Simulation summary

[DFT (PBEsol)] Pb2FeNbO6 (P4/mmm) (remark: not the ground state): electronic density of states near the Fermi level (within about 0.2 eV) = 0.249 states/eV per atom, spin polarisation of the electronic states near the Fermi level = -46.68 %, maximum atom-resolved spin moment = 3.493 μB; vs experiment: PbFe0.5Nb0.5O3 (alloy, rhombohedral perovskite, R3): ordered moment = 2.55 μB (polycrystal, for Fe, 4.2 K, neutron diffraction)
[DFT (r2SCAN)] HfZrTi2Si4 (Pmmm): electronic density of states near the Fermi level (within about 0.2 eV) = 0.524 states/eV per atom